formula  symmetry  method  calculated band gap [eV]
In5Sb3Te3  Pmm2  DFT-HSE06  0.63
Be3CdSe4  P-43m  LAK  3.52